r2SCAN meta-GGA run on amorphous InGaZnO4 of low density (4.75 g/cm³), Zn atom (neighbours O at 1.94, 1.96, 2.00 and 2.21 Å; nearest metal Ga at 3.08 Å; 2.61 Å from the defect) at interstitial H (charge +1; as a hydroxyl; nearest metals Zn at 2.6 Å, In at 2.6 Å, In at 2.7 Å, Ga at 3.3 Å and Ga at 3.6 Å) (remark: not checked against measurements; a learned potential made the glass; includes a lasting rearrangement of the glass; without the cell's charged background, about 0.2 eV higher per unit of positive charge; with the core hole its sign may differ) finished: Zn 1s binding energy shift in the initial-state approximation, relative to the Zn mean in the pristine film = 0.27 eV, initial-state Zn 1s core-level binding energy shift relative to the same atom in the defect-free structure = 0.44 eV